DFT (PBEsol) predicts that monoclinic Ta2WMo6 intermetallic (space group No. 12) (-2% uniaxial strain parallel to [001]) has a DOS within ~0.2 eV of EF of 0.508 states/eV per atom, a strain energy of 6.545 meV atom⁻¹ and a stress along the uniaxial loading direction (positive for tension) of -6.536 GPa.
r2SCAN meta-GGA gives tetragonal PuGe3 (plutonium germanide) (space group No. 123) a cell volume per atom of 19 Å^3/atom.
PET-OMat-S (machine-learned potential) gives tetragonal Ba2LiAg3Al4 intermetallic (space group No. 115) a compression modulus of 44 GPa.
r²SCAN+D3(BJ) predicts that MgAl2GeO6 (space group P-3m1) has a theoretical VBM–CBM gap of 0.4 eV.
HSE12 gives cubic Pd3In intermetallic (space group No. 221) ((110) plane strained biaxially by +3.6%) a DOS within ~0.2 eV of EF of 0.309 states/eV per atom and a Fermi-surface average of vF of 8.159 10⁵ m/s.
HSE06 hybrid DFT predicts that cubic perovskite potassium metaniobate (+2% uniaxial strain parallel to [001]) has a theoretical VBM–CBM gap of 2.8 eV.
rVV10 predicts that HfTiZr2Se2Te6 (space group P1) has a cell volume per atom of 29 Å^3/atom.
r²SCAN+D3(BJ) gives SnPt2S3Se3 (space group P3m1) (-2.4% biaxial strain in the (0001) plane) an electron effective mass m* of 0.50 m0.
MACE-MPA-0 (machine-learned potential) predicts that AgCS3 (space group R-3c) (remark: doubtful: it relaxed to a cell whose proportions differ from the given one's by over 8%; without LO-TO splitting) has a maximum zone-center phonon frequency (no LO-TO splitting) of 751 cm⁻¹.
GW (G₀W₀@r²SCAN) predicts that rhombohedral Cd3BeSe4 (cadmium beryllium selenide) (space group No. 160) has a theoretical VBM–CBM gap of 1.9 eV.
vdW-DF predicts that MnPtCu2 (space group P4/mmm) has a net magnetization of 1.2 μB/atom.
HSEsol gives SrCuSF (space group P4/nmm) an electron effective mass m* of 0.33 m0.
DFT (PBEsol) predicts that cubic CsNa2As (cesium sodium arsenide) (space group No. 225) has a cell volume per atom of 28 Å^3/atom.
SevenNet-0 (machine-learned potential) predicts that RuAgF6 (space group P-31c) has a cell volume per atom of 16 Å^3/atom.
TASK predicts that beta-GaSe (space group P63/mmc) (-1% uniaxial strain along [0001]) has a strong-absorption onset (α = 10 μm⁻¹) of 3.847 eV, an optical reflectance for 589 nm light of 20.09 %, a refractive index at a wavelength of 589 nm of 2.624, an imaginary part of the refractive index at 589 nm of 0.000, a refractive index at a wavelength of 193 nm of 1.835 and an imaginary part of the refractive index at 193 nm of 1.885. As measured, unstrained GaSe (phase not stated) has a refractive index of 2.6 (mid-infrared).
r2SCAN meta-GGA gives cubic BaAu intermetallic (space group No. 221) a volumetric mass density of 8.790 g/cc, a mean NN distance of 3.449 Å, a lattice constant a of 3.982 Å and a shortest Au nearest-neighbor distance of 3.449 Å.